Q: What does r2SCAN shifted to the HSE06 gap give for Sr2Ag2TeSeF2 [P4mm]?
A: The calculated offset of the absorption onset above the band gap is 0.05 eV, the direct-transition absorption onset at α = 10 × 10⁴ cm⁻¹ is 3.78 eV, the direct optical absorption coefficient α at λ = 589 nm is 2.0 per μm and the ideal solar cell efficiency for a 0.5 μm thick absorber with direct absorption only is 21.7 %.

Q: What does r2SCAN+rVV10 shifted to the HSE06 gap give for Sr4GeAs4 [P4_2/nmc]?
A: The calculated offset of the absorption onset above the band gap is 0.63 eV, the direct-transition absorption onset at α = 10 × 10⁴ cm⁻¹ is 1.94 eV, the direct optical absorption coefficient α at λ = 589 nm is 13 per μm and the ideal solar cell efficiency for a 0.5 μm thick absorber with direct absorption only is 14.3 %.

Task: estimate the r2SCAN+U+rVV10 shifted to the HSE06 gap result for CsInVBr6 [P312].
Answer: calculated offset of the absorption onset above the band gap 0.20 eV, direct-transition absorption onset at α = 10 × 10⁴ cm⁻¹ 2.91 eV, direct optical absorption coefficient α at λ = 589 nm 0.00 per μm and ideal solar cell efficiency for a 0.5 μm thick absorber with direct absorption only 4.6 %

Task: estimate the r2SCAN shifted to the HSE06 gap result for Ca5As3H [P6_3/mcm].
Answer: calculated offset of the absorption onset above the band gap 0.55 eV, direct-transition absorption onset at α = 10 × 10⁴ cm⁻¹ 2.45 eV, direct optical absorption coefficient α at λ = 589 nm 4.8 per μm and ideal solar cell efficiency for a 0.5 μm thick absorber with direct absorption only 20.8 %